{"formula": "a-InGaZnO4 (low density, 4.75 g/cc)", "case": "Ga atom (bonded to 4 O; 3.26 Å from the defect) at interstitial H (charge -1; as H on metal; nearest metals Zn at 1.7 Å, In at 2.1 Å, Zn at 2.9 Å, In at 2.9 Å and Ga at 3.3 Å)", "xc": "r²SCAN", "remark": "such values missed their lab check; a learned potential made the glass; usually not the lowest form at this charge", "C_Q (e²qQ/h) of ⁷¹Ga [MHz]": -8.0, "electric field gradient asymmetry parameter": 0.64}